Calculated properties

At the DFT-LDA level, RuAgO3 in Fd-3m (+1% uniaxial strain along [111]) shows a lattice parameter along the a axis of 9.901 angstrom, a density of 7.033 g/cm³, an average nearest-neighbor distance ⟨dNN⟩ of 2.012 angstrom, a minimum distance from Ru to its nearest neighbors of 1.899 angstrom, a longest Ru–neighbour distance in the first coordination sphere of 1.911 angstrom and a mean transverse normal strain of -0.284 %. At the HSE03 level, Ba2RuNbO6 in P4/mmm (+2% uniaxial strain along [110]) shows a calculated bandgap of 0.00 eV. At the r2SCAN meta-GGA level, In4Al2N4AsP in Cm (+3% uniaxial strain along [010]) shows a volume per atom of 17.4 Å³ per atom. According to PET-OMAD-S (machine-learned potential), ScInO3 in R32 (+1.6% uniaxial strain along [11-20]) has an E_strained − E_unstrained of 1.834 meV/atom and a tension-positive uniaxial stress of 3.081 GPa. According to GW (G0W0 from PBEsol), ScAlO3 in R-3c has a calculated bandgap of 6.42 eV. When GaN (F-43m) is measured, the band gap is 3.3 eV (zincblende, 0 K). At the GW (G0W0 from PBE) level, beta-gallium nitride shows a calculated bandgap of 2.92 eV. According to DFT (PBE), Fe2PBi in P-6m2 (at 2.5 GPa) has a density of states within about 0.2 eV of the Fermi energy of 1.119 states/eV per atom, a ⟨vF⟩ of 2.135 10⁵ m/s, a spin polarization near the Fermi level of -65.70 % and a maximum atom-resolved spin moment of 1.048 μ_B. According to MS2, Lu2YSc3O9 in P3m1 (+3% biaxial strain in the (0001) plane) has a volume per atom of 12.3 Å³ per atom.